TaSi3C4 (P3m1, No. 156) / SevenNet-0 (machine-learned potential) / bulk modulus 201 GPa